Simulation summary

r2SCAN meta-GGA run on Ni2Al3 [No. 164], Ar interstitial, most stable interstitial site, Ar with 4 Al + 1 Ni neighbours, Al/Ni host atoms relaxed away from ideal sites finished: shortest Ar-Al interatomic distance = 2.23 Å, shortest Ar-Ni interatomic distance = 2.87 Å, d(Ar–V_Ni) with the vacancy at the nearest ideal Ni site = 0.91 Å, Ar displacement from the center of the nearest Al vacancy = 1.7 Å